According to LAK on r²SCAN geometries, a Zn atom (bonded to 4 O; 2.15 Å from the defect) at an O vacancy holding one H (charge -1; as H on metal; the missing O was bonded to 4 Zn; nearest metals Zn at 1.8 Å, Zn at 1.9 Å, Zn at 2.1 Å, Zn at 2.1 Å and Ga at 3.5 Å) in amorphous indium gallium zinc oxide with an atomic ratio of In:Ga:Zn = 5:1:6 (remark: such values missed their lab check; a learned potential made the glass; it may ionize in a larger cell; metals trap two of the electrons, and in HSE06 such forms are almost never as stable as charge +1) has a quadrupole coupling C_Q of ⁶⁷Zn of 36.5 MHz.
According to harmonic transition-state theory on optB88-vdW//rev-vdW-DF2, the H₂O* + F* → HF* + OH* step on the (100) surface of Ir (remark: the same calculation in rev-vdW-DF2 missed its lab check on barriers; a lower minimum than the products' lies just after the saddle) has a log10 of the backward rate constant in s⁻¹ (300 °C, per site at unit coverages) of 11.6.
At the LAK on r²SCAN geometries level, an O atom (bonded to 3 Ga; to 3 Ga and 1 Zn without the defect; 1.74 Å from the defect) at interstitial H (charge +1; as a hydroxyl; nearest metals Zn at 2.5 Å, Ga at 2.6 Å, In at 2.6 Å, Ga at 2.8 Å and Ga at 2.8 Å) in amorphous indium gallium zinc oxide with an atomic ratio of In:Ga:Zn = 1:4:1 (remark: such values missed their lab check; a learned potential made the glass; includes a lasting rearrangement of the glass) shows a quadrupole coupling C_Q of ¹⁷O of -3.79 MHz.
According to PBEsol, the band of the Ga-O stretch of OH bonded to Ga (the higher in wavenumber of 2 such; one mode per cell) at the reacting site before the step O-H* + AlMe3 → O-AlMe2* + CH4 on OH-terminated amorphous InGaZnO₄ (6.9 OH nm⁻²) (1.2 nm² supercell) (remark: one small patch, and a learned potential made the glass) has a mean length of the stretching bonds of 1.786 Å.
According to ωB97M-V//ωB97X-D3(BJ), the product complex of the gas-phase protolysis Hf(N(CH3)2)3Cp + N2H4 → Hf(N(CH3)2)2(NH2NH)Cp + HN(CH3)2 (S = 0) (remark: not checked against measurements) has an enthalpy at 298 K relative to the separated reactants of -64.8 kJ/mol.
At the r²SCAN level, an O atom (of a hydroxyl; neighbours Zn at 2.01 Å (which has 5 O), Zn at 2.01 Å (4 O), Zn at 2.02 Å (4 O); H at 0.971 Å; 0.97 Å from the defect) at interstitial H (charge +1; as a hydroxyl; nearest metals Zn at 2.2 Å, Zn at 2.4 Å, Zn at 2.4 Å, Zn at 2.5 Å and Zn at 3.2 Å) in amorphous indium gallium zinc oxide with an atomic ratio of In:Ga:Zn = 2:1:3 (remark: not checked against measurements; a learned potential made the glass; includes a lasting rearrangement of the glass; without the cell's charged background, about 0.2 eV higher per unit of positive charge; with the core hole its sign may differ) shows an initial-state O 1s binding-energy shift (relative to its element's mean in the defect-free film) of 0.67 eV and an initial-state O 1s binding-energy shift (relative to the same atom without the defect) of 1.19 eV.
At the harmonic transition-state theory on RPBE//rev-vdW-DF2 level, SiH₃CH₃(ads) → SiH₂CH₃(ads) + H(ads) over Si-precovered (14.4 per nm²) Ru/Si-terminated RuSi(110) of the CsCl type (0.97 nm² surface supercell) (remark: the surface itself rearranges) shows a log10 of the backward rate constant in s⁻¹ (300 °C, per site at unit coverages) of 1.4.
At the r²SCAN+rVV10 level, the etch step *Hf + *OH + HF(g) + HF(g) → *Hf-F + HF(g) + H2O(g) (HF turning OH into H2O, with a second HF as the proton's relay) on hydroxylated monoclinic HfO₂(001), with 7.6 bridging OH per nm² (surface unit cell of 1.06 nm²) (remark: not checked against measurements; no saddle was found; the barrier from the intact adsorbed state is unknown) shows an activation barrier (from the start of the path) of 0.00 eV.
According to optB88-vdW//rev-vdW-DF2, the reaction Cu(acac)2(g) + 3 O3(g) → Cu(s) + 2 CH3C(O)CHO(g) + 2 CH2CO(g) + 3 O2(g) + H2O(g) (acac: acetylacetonate) (remark: this method missed its lab check, putting depositions too far uphill) has an electronic reaction energy of -5.47 eV, a reaction free energy with each gas at 1 bar (200 °C) of -9.06 eV, a reaction free energy with each gas at 1 bar (300 °C) of -9.74 eV and a reaction free energy with each gas at 1 bar (400 °C) of -10.42 eV.
According to HSE06, a Cl atom occupying an O lattice site next to a Ga atom occupying an Al lattice site in α-Al₂O₃ (charge +2, spin 1/2, about C1 symmetry, nucleus: Al with 6 O at 1.83 to 1.98 Å, 1.94 Å from the atom with the most spin) (remark: the isotropic part lacks core polarization) has a principal ²⁷Al hyperfine value (smallest in size) of -11.4 MHz, a principal ²⁷Al hyperfine value (middle in size) of -13.8 MHz and a principal ²⁷Al hyperfine value (largest in size) of -13.9 MHz.
At the r²SCAN level, an O atom (neighbours In at 2.12 Å (which has 5 O), In at 2.21 Å (4 O), In at 2.23 Å (6 O), In at 2.24 Å (6 O); 2.43 Å from the defect) at an O vacancy with one H 3.0 Å away (charge 0; as H on metal; the missing O was bonded to 2 In, 1 Ga and 1 Zn; the metals nearest to the vacant site are In at 2.0 Å, In at 2.1 Å, In at 2.5 Å, Zn at 2.6 Å and Ga at 3.2 Å) in amorphous indium gallium zinc oxide with an atomic ratio of In:Ga:Zn = 3:1:1 (remark: not checked against measurements; a learned potential made the glass; this form is never the stable one in HSE06) shows an isotropic ¹⁷O hyperfine coupling of -59.8 MHz, a principal ¹⁷O hyperfine value (smallest in size) of -46.6 MHz, a principal ¹⁷O hyperfine value (middle in size) of -46.8 MHz and a principal ¹⁷O hyperfine value (largest in size) of -86.1 MHz.
At the ωB97M-V//ωB97X-D3(BJ) level, the reactant adduct in the vapor-phase protolysis step Ta(CH₃O)I₄ + CH₃OH → Ta(CH₃O)₂I₃ + HI (S = 0) (remark: not checked against measurements) shows an enthalpy at 298 K relative to the separated reactants of -91.8 kJ/mol.
According to HSE06-D3(BJ)//r²SCAN+rVV10, the reaction O-Co(C5H5)* + HCOOH → O-Co(O2CH)* + CpH (co-reactant's ligand exchange; following O-H* + CoCp2 → O-Co(C5H5)* + CpH; the grafted Co is bonded to one O and one OH of the surface) on OH-terminated α-cristobalite SiO₂(101), 4.9 single SiOH/nm² (surface cell area 1.63 nm²) (remark: r2SCAN+rVV10 missed its lab check on barriers; a lower path may exist; a spin crossing wasn't calculated; the reference surface isn't in its lowest form) has a reverse barrier (from the adsorbed products) of 0.22 eV.
According to TASK, interstitial H near the Ge(001)/SiO₂ interface (site in a-SiO₂ at 5.6 Å from interface no. 2, bound to 1 O in the +1 state and to 1 Si in the -1 state) (remark: one site in one model; one charge is only metastable; its depth differs with its charge; the same calculation in HSE06 missed its lab check) has a transition level above valence band of Ge (+1/0) of 1.87 eV.
According to r²SCAN, an In atom (neighbours O at 2.10, 2.18, 2.23, 2.27 and 2.37 Å; H at 1.74 Å; nearest metal Zn at 3.14 Å; 1.74 Å from the defect) at interstitial H (charge -1; as H on metal; nearest metals In at 1.7 Å, In at 1.8 Å, In at 2.7 Å, Zn at 3.4 Å and Zn at 3.6 Å) in amorphous In-Zn oxide (In:Zn = 5:1) (remark: such values missed their lab check, which had only other elements; a learned potential made the glass; usually not the lowest form at this charge) has a quadrupole coupling C_Q of ¹¹⁵In of -317 MHz and a field-gradient asymmetry η of 0.62.
According to r²SCAN, the 13 O atoms (those within 4 Å of the defect) at an O vacancy holding one H (charge +1; as H on metal; the missing O was bonded to 3 In; nearest metals In at 2.1 Å, In at 2.2 Å, In at 2.5 Å, Zn at 3.1 Å and Zn at 3.1 Å) in amorphous In-Zn oxide (In:Zn = 2:1) (remark: not checked against measurements; a learned potential made the glass; without the cell's charged background, about 0.2 eV higher per unit of positive charge) has a mean initial-state O 1s binding-energy shift (relative to the same atoms without the defect) of 0.19 eV.
According to LDA, monoclinic (P21/c) ZrO2 with Mg on 3.12% of the cation sites and Nb on 6.25% of the cation sites (stress-free, one quasi-random Zr29Nb2MgO64 cell) (remark: not checked against measurements) has an energy relative to the polar Pca21 phase of -37.9 meV per formula unit.
According to HSE06 ΔSCF on r²SCAN+rVV10 geometries, a C atom (bonded to O and Co; one of 2 alike) of intact adsorbed CoCp(CO)2 on clean anatase-TiO₂(101) slab (at a coverage of 0.86/nm²) (remark: not checked against measurements; less sure, as electrons probably drifted into a level that the hole pulls down) has a core-level C 1s binding-energy shift (relative to C bonded to O and Co in gaseous CoCp(CO)2) of -0.09 eV.
According to r²SCAN+rVV10, S-doped wurtzite Zn₀.₆₇Mg₀.₃₃O (4.17% anion substitution) (0 GPa, Zn₃₂Mg₁₆O₄₆S₂ quasirandom supercell, single configuration) has a mean internal parameter u of 0.3832.
According to collision-limit rate theory on CCSD(T)//ωB97X-D3(BJ), the homogeneous gas-phase protolytic reaction between TiH₃Br and H₂ producing TiH₄ and HBr (remark: the same calculation in ωB97M-V missed its lab check on rates; no saddle was found, and the real rate may be far lower) has a log10 of an upper bound on the rate constant in cm³ molecule⁻¹ s⁻¹ (100 °C, high-pressure limit) of -38.3, a log10 of an upper bound on the rate constant in cm³ molecule⁻¹ s⁻¹ (200 °C, high-pressure limit) of -32.1, a log10 of an upper bound on the rate constant in cm³ molecule⁻¹ s⁻¹ (300 °C, high-pressure limit) of -28.1 and a log10 of an upper bound on the rate constant in cm³ molecule⁻¹ s⁻¹ (400 °C, high-pressure limit) of -25.2.
According to r²SCAN-D4/SMD//B3LYP-D4, the aqueous cleavage of the Si-Si bond of SiH(OSiH3)2-SiH3 (a cluster model of silicon's native oxide) by OH⁻ with N(CH3)4⁺ (3 extra explicit H2O, [preassociated etchant] = 1 M, associative mechanism) (remark: this method missed its lab check; the change with temperature is unreliable) has a log10 of the Eyring rate per bond in s⁻¹ (80 °C, 1 mol/L of preassociated etchant) of 7.1.
According to r²SCAN with HSE06 band edges, a P interstitial in InAl₃As₄ in P4̄3m (chemically ordered alloy, growth conditions giving the lowest formation energy, Δμ(P) = -0.24 eV with respect to elemental P) (remark: a lower state may be missing; not checked against measurements) has a formation energy with Fermi level at valence band top (charge +2) of 2.75 eV, a formation energy with Fermi level at valence band top (charge +1) of 2.06 eV, a formation energy with Fermi level at valence band top (charge 0) of 3.31 eV, a formation energy with Fermi level at valence band top (charge -1) of 4.49 eV and a formation energy with Fermi level in mid gap of 3.13 eV.
At the B3LYP-D4/C-PCM level, the TS1 structure for attack of H₃PO₄ on Sc(OH)₂(H₂O)-OSc(OH)₂(H₂O) (a molecular model of Sc₂O₃) leading to Sc–O cleavage in water (3 further explicit waters, etchant at 1 mol/L, a path on which the metal first binds the new group; at this point: Sc-O forms) shows a magnitude of the imaginary frequency of 87 cm-1.
At the rev-vdW-DF2 level, adsorbed Al(CH₃)₃ on Rh(211) with preadsorbed CH₃ at 7.5 per nm² (1.07 nm² surface supercell) (remark: this method missed its lab check on clean surfaces; an adsorbed state may be short-lived; it may split as it lands) shows an adsorption energy (negative if bound) of -0.47 eV.
According to RPBE//rev-vdW-DF2, the reaction SiH2I2* → SiHI2* + H* on Si-terminated C54-TiSi2(111) precovered with 10.3 CH3 per nm² (1.36 nm² cell) (remark: the layer has a lower arrangement that the search missed; the surface itself rearranges; counts from the reactant's rearranged layer; may include a further rebuilding of the surface; the barrier may be too low, as DFT didn't follow the whole path) has an energy of the transition state relative to the gas-phase reactant of 2.15 eV.
At the PBE0-D3(BJ) on r²SCAN+rVV10 geometries level, one N2 molecule in borosilicate glass with four B to 15 Si (modelled as Si30B8O72) (at one cell's bottleneck, in a ring of 9 Si, 1 B and 10 O atoms, centred 1.98 Å from the nearest atom of the undisturbed glass, closest contact N to B 2.50 Å) (remark: not checked against measurements; the glass is a bond-switching model) shows a barrier to permeation (highest point of the easiest path through the glass, relative to the free gas) of 0.76 eV and a barrier to diffusion (highest point of the easiest path through the glass, relative to the lowest site) of 1.08 eV.
At the HSE06 level, an O vacancy with added H near the interface of orthorhombic Hf0.5Zr0.5O2(100) on amorphous SiO2 (1.9 Å into the amorphous SiO2 from interface 1) (remark: one site in one model; not checked against measurements) shows a binding energy (positive if bound) relative to a free H atom (charge 0 before and after) of 0.50 eV and a binding energy (positive if bound) relative to a free H atom (Fermi level at the CBM of orthorhombic Hf0.5Zr0.5O2) of 3.55 eV.
According to HSE06, Hf on La's site next to Zr on La's site in hexagonal La2O3 in P-3m1 (charge +1, spin 1/2, about Cs symmetry, nucleus: La with 7 O at 2.36 to 2.79 Å, 6.49 Å from the atom with the most spin, mean of 2 alike) (remark: this charge is never the stable one) has a net spin on the atom (in its Voronoi cell) of 0.003 electrons, a net d spin on the atom (in its PAW sphere) of 0.002 electrons and a net f spin on the atom (in its PAW sphere) of 0.001 electrons.
According to r²SCAN, Sn diffusing by the vacancy mechanism in TiTaN₂ in I4₁/amd (atomically ordered alloy, impurity substituting for nitrogen and paired with a vacant nitrogen site) (remark: not checked against measurements) has a solute-vacancy binding energy (positive if they attract) of 0.48 eV.
According to r²SCAN with HSE06 band edges, a Pd atom occupying a Zn lattice site in MgZnO₂ in Pmc2₁ (ordered alloy) has a highest stable charge of 2 e and a lowest stable charge of -1 e.
According to DD-r²SCAN, a Hf atom occupying an In lattice site next to a native O interstitial in bixbyite In₂O₃ in Ia3̄ (lowest-energy configuration for each charge state) (remark: the pair may not be bound; the supercell may bias an open shell's anisotropy; not checked against measurements) has a slope of the formation energy with tensile biaxial strain in the (001) plane (charge +2, Fermi level at the valence band top, minimum over orientations) of -130 meV/%, a slope of the formation energy with tensile biaxial strain in the (001) plane (charge +2, Fermi level at the valence band top, maximum over orientations) of -76 meV/%, a slope of the formation energy with tensile strain under uniaxial stress along [110] (charge +2, Fermi level at the valence band top, minimum over orientations) of -73 meV/% and a slope of the formation energy with tensile strain under uniaxial stress along [110] (charge +2, Fermi level at the valence band top, maximum over orientations) of -14 meV/%.
According to r²SCAN, an O atom (bonded to 1 Ga and 3 Zn; 3.70 Å from the defect) at interstitial H (charge -1; as a hydroxyl; nearest metals Zn at 2.5 Å, Zn at 2.7 Å, Zn at 2.8 Å, Zn at 2.8 Å and Ga at 3.0 Å) in amorphous indium gallium zinc oxide with an atomic ratio of In:Ga:Zn = 1:1:4 (remark: such values missed their lab check; a learned potential made the glass; metals trap two of the electrons, and in HSE06 such forms are almost never as stable as charge +1) has a quadrupole coupling C_Q of ¹⁷O of -2.68 MHz and a field-gradient asymmetry η of 0.86.